When orthorhombic Nb3V5Pd (Imm2, orthorhombic) is calculated with DFT (PBEsol), the DOS near EF (about ±0.4 eV) is 1.089 states/eV per atom and the energy of mixing ΔE_mix (reference states: Nb8Pd and V8Pd, both in space group I4/mmm) is 54.36 meV atom⁻¹.
When an Au(Pt) center in orthorhombic TiCoPtCu (Pmmm, orthorhombic) (1 in 8) is calculated with r2SCAN+SOC, the DOS near EF (about ±0.4 eV) is 0.535 states/eV per atom.
When monoclinic NbMoGe4 (C2/m, monoclinic) is calculated with vdW-DF3-opt1, the DOS near EF (about ±0.4 eV) is 0.340 states/eV per atom.
When Mn substituting for Co in Rb2CoSe2 (Ibam) (1 in 6) is calculated with DFT (PBEsol) (remark: not the ground state), the DOS near EF (about ±0.4 eV) is 0.591 states/eV per atom, the near-EF spin polarization is -55.46 %, the net magnetic moment of the simulation cell (spin only) is 19.97 Bohr magnetons and the largest atomic spin magnetic moment is 4.096 Bohr magnetons.